DFT results

In₃Al₃SbP₅ (Cm, No. 8) / HSE06 (remark: doubtful: it includes the strain energy of another functional's geometry) / mixing energy relative to InAlSb₂ and InAlP₂ in the R3m structure 9.224 meV/atom